Simulation summary

compound; space group; system; functional; result; measured
InBN2; P3m1; on the lattice of GaBN2; DD-PBE0; calculated bandgap energy 2.68 eV; -
Cu2 Te1; C2/m, No. 12; -; r2SCAN+rVV10+SOC; E_f -0.05 eV/atom; Cu2 Te1 (phase not stated): formation enthalpy = -10 kcal/mol (298 K)